Computed values

formula; symmetry; system; method; result
L12 Ni3Fe; -; In incorporated on the Ni sublattice (In_{Ni}), 8.33% In; PBEsol; "cell length a 3.552 Å; avg. dopant–NN distance (12 neighbors) 2.590 Å; ΔV_atom/V_atom 5.638 %"
rock-salt TaC; Fm-3m; Si substituting for C, 1 in 27; r²SCAN; "cell length a 4.490 Å; avg. dopant–NN distance (6 neighbors) 2.410 Å; ΔV_atom/V_atom 1.847 %"
Si4Ge3Sn; Pmm2, #25; under +4.5% of biaxial strain in the (010) plane ({110} on the underlying cubic axes); PBEsol; "cell length a 4.187 Å; unit-cell edge length b 7.869 Å; c lattice constant 5.907 Å"
Si2CGe; Pmm2; -; r²SCAN; "cell length a 3.467 Å; unit-cell edge length b 3.477 Å; c lattice constant 15.01 Å"